DFT results

optB88-vdW//rev-vdW-DF2 gives the reaction MoBr4* + Si* → MoBr3* + SiBr* on Si-terminated tetragonal MoSi2(112) precovered with 16.9 Si per nm² (1.24 nm² cell) (remark: the same calculation in rev-vdW-DF2 missed its lab check on clean surfaces' barriers; the surface itself rearranges; the layer rearranges into a lower form than its reference; an adsorbed state may be short-lived; the layer has a lower arrangement that the search missed) an activation energy relative to the separately adsorbed reactants of 0.35 eV.
HSE06 on r²SCAN geometries gives an O atom (bonded to 1 In and 3 Zn; 3.24 Å from the defect) at an O vacancy holding one H (charge +1; as H on metal; the missing O was bonded to 1 In and 3 Zn; nearest metals In at 2.0 Å, Zn at 2.1 Å, Zn at 2.3 Å, Zn at 3.1 Å and Zn at 3.2 Å) in indium zinc oxide (amorphous, 1 In per 5 Zn) (remark: such values missed their lab check; a learned potential made the glass) a nuclear quadrupole coupling constant C_Q of ¹⁷O of 2.93 MHz.
optB88-vdW//rev-vdW-DF2 gives SiBr3* on ScSi(010) (Sc/Si termination, cell with c < a < b) (remark: the same calculation in rev-vdW-DF2 missed its lab check) a reaction energy to form it from the gases HBr, SiH4 and H2 of -5.15 eV.
HSE06 on r²SCAN geometries predicts that an O atom (bonded to 3 In and 1 Zn at 1.98 to 2.25 Å) in indium zinc oxide (amorphous, 5 In per 1 Zn) (pristine, quenched model 7) (remark: such values missed their lab check; a learned potential made the glass) has a nuclear quadrupole coupling constant C_Q of ¹⁷O of 1.84 MHz.
r²SCAN+rVV10 gives F2 adsorbed on bare bixbyite In2O3(111) (coverage 0.56 per nm², intact) (remark: at best metastable, as a reacted form is lower in r2SCAN+rVV10) a substrate deformation energy E_def,sub of 0.07 eV, an adsorbate deformation energy of 0.34 eV, an adsorbate-surface interaction energy E_int at the adsorbed geometry of -0.79 eV, an adsorption energy contribution from nonlocal vdW correlation of -0.11 eV, a ΔZPVE upon adsorption of 0.01 eV and an ω_max of the adsorbate (harmonic) of 559 cm^-1.
PBE0-D3(BJ)/SMD//B3LYP-D4 gives the aqueous cleavage of the Si-O bond of SiF-O at a corner of the prism Si6O9, on the edge between its two triangles, whose other corners bear H (a cluster model of SiO2) by HF with H3O⁺ (explicit solvation by 3 extra waters, 1 molar etchant in preassociated form, associative channel) (remark: this method missed its lab check) a Gibbs energy change ΔG for forming the prereaction complex from the separated reactants at 25 °C of 33.2 kJ/mol, a ΔG at 25 °C from the separated reactants to the first transition state (Si–F bond formation with hydrogen transfer) of 59.4 kJ/mol, a Gibbs free energy change for forming the intermediate adduct from the separated reactants at 25 °C of 50.0 kJ/mol, a ΔG(TS2, Si–O cleavage + H transfer) vs. separated reactants at 25 °C of 68.9 kJ/mol and a G(product complex) − G(separated reactants) at 25 °C of 21.2 kJ/mol.
r²SCAN+rVV10 gives a surface Ta atom (bonded to 5 N, and to C of the adsorbate; 0.5 Å below the adsorbate-free surface's top heavy atom; one of 2 alike) beside intact adsorbed C2H4 on clean c-TaN(100) with a distorted structure (areal coverage of 0.65 per square nanometer) (remark: the thin slab distorts; the surface is metastable, as it has a lower form) a smallest bond length d(Ta–N) of 2.19 Å, a longest Ta–N bond length of 2.41 Å and a bond length between surface Ta and adsorbate C of 2.21 Å.
HSE06 predicts that Si on Mg's site in MgZnSe2 (space group P-4m2) (an ordered alloy) has a highest stable charge state of 2 e and a lowest thermodynamically stable charge state of 0.00 e.
r²SCAN+rVV10 gives bare C54-TiSi2(001) (in the lower form that is left once adsorbed Zr(NEtMe)4 is removed) (remark: the thin slab distorts; the surface is metastable, as it has a lower form) a work function of 4.2 eV.
HISS + one-dimensional multiphonon theory with HSE06 coupling predicts that Mg on Si's site next to P on C's site in 4H-SiC (space group P63mc) (on the quasi-cubic site of C and the quasi-cubic site of Si, net spin 1 μB at charge 0 and 0 μB at charge -1) (remark: from an extrapolated curve; such values missed their lab check badly, and real capture can be far faster) has a σ_p(T = 300 K) for direct multiphonon capture of a hole at a defect of charge -1 of 6e-15 cm².
RPBE predicts that Sn at the Rh(111)/TaN(0001) coincidence interface with Ta-terminated WC-type TaN (Γ = 1/1.00 atoms/nm², 16:13 interface supercell, twisted by 13.9°, TaN lattice strained 1.5% and 1.5%) (remark: the same calculation in r2SCAN missed its lab check; an idealized interface, with no sites tried inside the TaN; the conductor would break within itself first) has a free-surface minus interface segregation energy per solute atom (Rice-Wang, negative = embrittling), with the solute on the Rh fracture surface of -1.03 eV.
RPBE//rev-vdW-DF2 gives the splitting of surface-bound C2H6 into 2 surface-bound CH3 fragments on silicon-terminated Mo5Si3(110) (remark: the reactant is unbound in this method, so this means little) an E_TS − E_IS, with the adsorbed reactant as initial state of 2.50 eV.
HSE06 ΔSCF on r²SCAN+rVV10 geometries predicts that an N atom (in C4H13N2Si; bonded to 2 C and Si; accepting an H bond from O) of the adsorbed product of the step O-H* + SiH(NMe2)3 → O-SiH(NMe2)2* + HNMe2 on hydroxylated anatase TiO2(001) surface (4.7 terminal OH/nm²) (areal coverage of 0.78 per square nanometer) (remark: its lab check passed, but had no case like this; the real surface's full reconstruction is left out; the product may have lower forms) has a N 1s core-level binding energy (CLBE, from the surface's pre-adsorption vacuum level, aligned to one measured peak) of 404.41 eV.
optB88-vdW//rev-vdW-DF2 predicts that Cu(dmap) adsorbed on Al-terminated θ-CuAl2(001) precovered with 10.9 O per nm² (1.83 nm² cell, dmap: 1-dimethylamino-2-propoxide) (remark: the same calculation in rev-vdW-DF2 missed its lab check on clean surfaces; the surface itself rearranges; the layer rearranges into a lower form than its reference) has an energy of formation from Cu(s), CH4(g), H2O(g), NH3(g) and H2(g) of 2.29 eV.
HISS gives a defect pair of an oxygen vacancy defect and a tungsten atom occupying a hafnium lattice site in baddeleyite-type hafnium oxide (O sublattice position coordinated by 4 Hf atoms, mean separation 2.20 Å, total spin magnetization 2 μB (charge state +2), 1 μB (charge state +1), metastable state of the +2 defect) a generalized coordinate change ΔQ, charge states +2/+1 of 3.80 amu^½ Å and a largest atomic displacement between the +2 and +1 charge states of 0.18 Å.
RPBE on r²SCAN geometries predicts that interstitial tantalum diffusion in MoC (molybdenum monocarbide) (space group P-6m2, hexagonal) (remark: not checked against measurements) has a true interstitial energy above the ground-state configuration on a host lattice site of 1.25 eV.
rev-vdW-DF2 gives the SiHCl3* → SiCl3* + H* step on a CoSi(100) slab with Co/Si termination and 2.6 acac per nm² already adsorbed (1.56 nm² cell, acac: acetylacetonate) (remark: this method missed its lab check on clean surfaces' barriers; a lower path may have been missed; DFT didn't follow the whole path) an E_TS − E_IS, with the adsorbed reactant as initial state of 0.97 eV and an apparent activation energy relative to the gas-phase reactant of 0.44 eV.
HSE06 on r²SCAN+rVV10 geometries predicts that wurtzite Zn0.67Mg0.33O with Sc on 12.5% of the cation sites and compensating vacancies on 6.25% of the cation sites (stress-free, one quasi-random Zn23Mg16Sc6O48 cell) (remark: this method missed its lab check) has a computed energy gap (counting any defect levels) of 3.0 eV.
r²SCAN ΔSCF on r²SCAN+rVV10 geometries gives an O atom (in C5H7O2; bonded to 2 C) of reacted acetylacetone (enol) (split into C5H7O2 (on C) and H (on C)) on clean diamond C(100)(2×1), symmetric-dimer reconstruction (areal coverage of 0.99 per square nanometer) (remark: other products may be lower) an O 1s core-level binding energy (CLBE, from the surface's pre-adsorption vacuum level, aligned to one measured peak) of 537.39 eV.
r²SCAN + T-matrix predicts that an yttrium atom occupying a silicon lattice site in beta-silicon nitride (defect charge of -1) (remark: not checked against measurements; the defect's scattering is probably a little low; a charged defect's resonance can depend on the cell's size; this method makes the pure crystal's conductivity far too high) has a lowest phonon scattering resonance frequency (sharp or broad) from phase-shift analysis of 2.9 THz.
harmonic transition-state theory on optB88-vdW//rev-vdW-DF2 predicts that the reaction CoCp(CO)2* → Co(CO)2* + (Cp)* on Si-terminated CoSi2(111) precovered with 3.4 (Cp) per nm² (slab area 1.49 × 10⁻¹⁴ cm² per cell) (remark: the same calculation in rev-vdW-DF2 missed its lab check on clean surfaces' barriers; the barrier may be far too high, as the path may not begin at the reactant's lowest pose; the layer rearranges into a higher form than its reference, and a lower one may exist; the search may have missed a lower arrangement of the layer; DFT didn't follow the whole path; may be too fast, as any rise to the separated fragments isn't counted) has a log10 k_f(200 °C) in s⁻¹ of -6.4, a log10 k_f(300 °C) in s⁻¹ of -3.2, a log10 k_f(400 °C) in s⁻¹ of -1.0 and a log10 of the reactive sticking probability at 300 °C, assuming no blocking by the layer of -13.5.
r²SCAN with HSE06 band edges gives vanadium (V, which isn't a vacancy) on Ti's site in tetragonal PbTiO3 (space group P4mm) (in the growth that favours it most, with chemical potentials relative to the elements of -2.75 eV for V and -4.66 eV for Ti) (remark: not checked against measurements) a formation energy in the +1 charge state with the Fermi level at the valence band maximum of -1.30 eV, a formation energy in the 0 charge state with the Fermi level at the valence band maximum of 0.14 eV and a defect formation energy at mid-gap of 0.14 eV.
HSE06//r²SCAN+rVV10 predicts that the reaction 1/2 Br2(g) → Br(surface) on Br adsorbed on clean Si(111)-2×2 (adatom and rest-atom structure), 3.9 atoms/nm² (periodic surface cell, 1.53 nm² in area) (remark: r2SCAN+rVV10 missed its lab check on metals) has a coverage-averaged reaction energy, 0 → this coverage of -2.31 eV and a mean energy change of the reaction on going from 2.6 nm⁻² to this coverage of -2.29 eV.
r²SCAN+rVV10 gives polar orthorhombic (Pca21) ZrO2 with Be on 3.12% of the cation sites and compensating vacancies on 1.56% of the O sites ((001) film at +2% biaxial strain, one quasi-random Zr31BeO63 cell, uniform polarization reversal with oxygen crossing the cation planes, through Pbcm) an average displacement of the anions with respect to the cations of 0.786 Å and an effective charge per anion over the polarisation reversal path of -2.08 e.
HSE06 predicts that a ruthenium atom occupying an indium lattice site in ordered In0.25Al0.75As (space group P-43m, cubic) (atomically ordered alloy) has an E_ZPL (electron capture, initial charge +1) of 1.35 eV, a Franck–Condon relaxation energy on electron trapping by the +1 charge state of 0.21 eV, a mean phonon energy ħω for electron capture at q = +1 of 27 meV, a lower bound on the Huang–Rhys factor S for electron capture in charge state +1 of 7.6, a classical barrier height E_b for radiationless electron capture at defect charge +1 of 1.58 eV and a vertical emission energy for radiative electron capture by the +1 state of 1.14 eV.
PBE0-D3(BJ)//ωB97X-D3(BJ) gives the reactant complex of the gas-phase ligand exchange Al(C2H5)(CH3)Cl + Zn(C2H5)2 → Al(C2H5)2Cl + Zn(C2H5)(CH3) (singlet) (remark: not checked against measurements) an enthalpy relative to the separated reactants at 298 K of -74.4 kJ/mol.
spin-polarized r²SCAN+rVV10 on geometries relaxed without spin gives a short-circuited TiN(111)/Hf0.5Zr0.5O2(001)/TiN(111) capacitor with a polar Pca2_1 film and Ti-terminated electrodes (8 cation planes thick, ordered alloy, rock-salt TiN strained to fit the film, abrupt single-domain model, polarization counted from cubic fluorite, with Ta in place of all the outermost cations and 1/2 O added for each outermost cation at its top interface, at the bottom electrode) (remark: the same calculation in r2SCAN+rVV10 missed its lab check; includes any change in the interface's bonding) a change in electron Schottky barrier height on polarization reversal (P away from minus toward the electrode) of 0.51 eV.
ωB97M-V/SMD//B3LYP-D4 gives silicon-germanium bond oxidation by an aqueous etchant of H2O2 plus HF in the SiH(GeH3)2-GeH3 cluster used to model SiGe (+3 explicit H2O, [preassociated etchant] = 1 M, stepwise oxidation) (remark: this method missed its lab check) a Gibbs energy change ΔG for forming the prereaction complex from the separated reactants at 25 °C of 24.2 kJ/mol, a Gibbs activation energy ΔG‡ of TS1 measured from the separate reactants (2 H transfers with formation of the Si-O bond, 25 °C) of 126.8 kJ/mol, a Gibbs free energy change for forming the intermediate adduct from the separated reactants at 25 °C of 126.5 kJ/mol, a Gibbs free energy of TS2 relative to separated reactants (Ge–O formation, Si–Ge cleavage, O–O cleavage and 2 H transfers, 25 °C) of 138.2 kJ/mol and a G(product complex) − G(separated reactants) at 25 °C of -395.0 kJ/mol.
BEEF-vdW on rev-vdW-DF2 geometries gives an ordered monolayer of the carboxylic acid C12H22O2 (R-COOH → RCOO* + H*, R = undec-10-enyl, H* on a surface anion) on adsorbate-free wurtzite-structure ZnO(10-10) (1-molecule cell, 2.98 molecules/nm²) (remark: this kind of calculation missed its lab check; such changes were mostly too negative) a ΔWF upon coating (vacuum-level offset, band bending not included) of -0.46 eV.
DD-RSH-CAM gives a manganese atom occupying a molybdenum lattice site in 2H-molybdenum diselenide (remark: a charge may not be stable; this method missed its lab check on levels) an E_ZPL (electron capture, initial charge 0) of 0.96 eV, a Franck–Condon relaxation energy on electron trapping by the 0 charge state of 0.11 eV, a mean phonon energy ħω for electron capture at q = 0 of 25 meV, a lower bound on the Huang–Rhys factor S for electron capture in charge state 0 of 4.3, a classical barrier height E_b for radiationless electron capture at defect charge 0 of 1.64 eV and a vertical emission energy for radiative electron capture by the 0 state of 0.85 eV.
transition-state theory on PBEsol with r²SCAN+rVV10's prefactor predicts that a single magnesium adatom at an A-type step, with its square microfacet, on Au(111) (remark: the same calculation in r2SCAN+rVV10 missed its lab check on barriers; the adatom is metastable, as it's lower once it enters or rearranges the surface) has a single-path hop rate of a step-attached adatom along the step foot at 25 °C of 360000 s⁻¹, a single-path hop rate of a step-attached adatom along the step foot at 100 °C of 1e+07 s⁻¹, a single-path hop rate of a step-attached adatom along the step foot at 250 °C of 4.5e+08 s⁻¹ and a single-path hop rate of a step-attached adatom along the step foot at 400 °C of 3.7e+09 s⁻¹.
ωB97M-V/SMD//B3LYP-D4 predicts that the Zr(OH)3-NH2 + H3O⁺ acid hydrolysis reaction (aq, Zr–N cleavage, cluster model of oxidized Zr nitride surface) (reactants plus 3 explicit H2O, etchant conc. 1 M, hydrolysis route) (remark: this method missed its lab check; the metal has fewer neighbors than in many solids, so may react far more easily than its film; the metal may hold too few waters; ωB97M-V's barriers on metals are below measured ones) has a Gibbs free energy of activation ΔG‡ at 25 °C for the greatest climb from the reactants or any previously reached minimum of 48.9 kJ/mol and a log10(k_Eyring/s⁻¹) per bond at 25 °C with 1 mol/L etchant of 4.2.